Calculated properties

According to HSE06, AlIn3P2Sb2 (Cm) has a mean bond length at the Al site for 4-fold coordination of 2.510 Å and a mean bond length at the In site for 4-fold coordination of 2.699 Å.
At the HSE06 level, In2AlGaTe4 (Cm) shows a mean bond length at the Al site for 4-fold coordination of 2.629 Å and a mean bond length at the Ga site for 4-fold coordination of 2.644 Å.